Simulation summary

am-InGaZnO₄, Ga atom (bonded to 5 O; 2.60 Å from the defect) at an O vacancy holding two H (charge +2; as one H on metal and a hydroxyl; the missing O was bonded to 3 In and 1 Zn; nearest metals Zn at 1.7 Å, In at 2.2 Å, In at 2.3 Å, In at 2.5 Å and Zn at 3.0 Å); r2SCAN (remark: such values missed their lab check; a learned potential made the glass); quadrupole coupling C_Q of ⁷¹Ga 12.5 MHz; field-gradient asymmetry η 0.55
amorphous In-Ga-Zn oxide (In:Ga:Zn = 1:2:1), Ga atom (bonded to 5 O and 1 H; to 5 O without the defect; 1.96 Å from the defect) at an O vacancy holding two H (charge 0; as two H on metals; the missing O was bonded to 1 Ga and 3 Zn; nearest metals Zn at 1.7 Å, Zn at 1.9 Å, Zn at 1.9 Å, Ga at 2.4 Å and In at 3.5 Å); r2SCAN (remark: such values missed their lab check; a learned potential made the glass; includes a lasting rearrangement of the glass); quadrupole coupling C_Q of ⁷¹Ga 23.0 MHz; field-gradient asymmetry η 0.44